tetragonal TiGeSb [P4/nmm, no. 129] | r²SCAN+rVV10 | net magnetic moment μ 0.00 μB/atom
Cu16Zn8Ge7SiS32 [P-42m] | r²SCANh | calculated energy gap including spin-orbit interaction 1.58 eV | mass density 4.36 g/cm3 | E_compound − E_competing phases 4 meV atom⁻¹
tetragonal ZnBe3O4 [I-42m, no. 121], potassium at an interstitial site | DFT-r2SCAN (remark: with one Be atom pushed out of its site, may include the filling of a band) | interstitial potassium binding energy -7.39 eV | insertion voltage for a single K atom -7.39 V
tetragonal SrCu2As2 [I4/mmm, no. 139] | DFT-r2SCAN | formation energy -0.60 eV/atom